DFT results

Ga2Se2Te [Cc] | HSE06 hybrid DFT | calculated least direct gap 1.15 eV | calculated band gap with spin-orbit coupling 1.09 eV | calculated least direct gap with spin-orbit coupling 1.11 eV
C2Li2O6V [P2_1/c] | HSE06 hybrid DFT | calculated least direct gap 4.12 eV
C12H24Cl4CuN6O8S2 [P-1] | HSE06 hybrid DFT | calculated least direct gap 3.23 eV
KPaPdS3 [Cmcm] | r2SCAN meta-GGA | calculated least direct gap 0.90 eV | calculated band gap with spin-orbit coupling 0.57 eV
Rb3S6SmTm2 [C2/m] | HSE06 hybrid DFT (remark: 4f levels left out) | calculated least direct gap 3.60 eV
AuLi4NaO4 [C2/m] | HSE06 hybrid DFT | calculated least direct gap 3.42 eV | calculated band gap with spin-orbit coupling 3.49 eV | calculated least direct gap with spin-orbit coupling 3.49 eV
Ag5Cl8Cs [P-1] | r2SCAN+rVV10 | calculated least direct gap 0.16 eV
C3S3Sc4Y2 [C2/c] | HSE06 hybrid DFT | calculated least direct gap 1.13 eV | calculated band gap with spin-orbit coupling 0.51 eV
Bi3FO4 [R-3m] | HSE06 hybrid DFT | calculated least direct gap 3.35 eV | calculated band gap with spin-orbit coupling 3.12 eV | calculated least direct gap with spin-orbit coupling 3.14 eV
matlockite-type praseodymium oxychloride | HSE06 hybrid DFT (remark: 4f levels left out) | calculated least direct gap 5.99 eV
C9H9N3O5 [P2_1] | HSE06 hybrid DFT | calculated least direct gap 3.24 eV | calculated band gap with spin-orbit coupling 3.22 eV
CeMo2O8 (cerium(IV) molybdate) [P-3m1] | r2SCAN+rVV10 | calculated least direct gap 2.24 eV